Calculated properties

Task: estimate the r2SCAN result for monoclinic Zn9Pd3Y [#12].
Answer: C44 67.7 GPa, C55 39.9 GPa, C66 48.5 GPa, C15 0.2 GPa, C25 -1.2 GPa and C35 1.5 GPa

Q: What does r2SCAN give for tetragonal InRu5Hf4 [#123]?
A: The wavelength of the dip in R(λ) is 500 nm and the reflectance at the dip is 46 %.

Task: estimate the r²SCAN+rVV10 result for monoclinic C7H8N2S [#14].
Answer: volume 10 Å³ per atom

Task: estimate the r2SCAN result for monoclinic CuPdLa [#12].
Answer: La 5d orbital occupancy per atom 2.2, barycentre of the filled part of the La 5d band referenced to the Fermi energy -2.53 eV, La 4f orbital occupancy per atom 0.2, barycentre of the filled part of the La 4f band referenced to the Fermi energy -2.29 eV, Pd 4d orbital occupancy per atom 9.3 and barycentre of the filled part of the Pd 4d band referenced to the Fermi energy -3.19 eV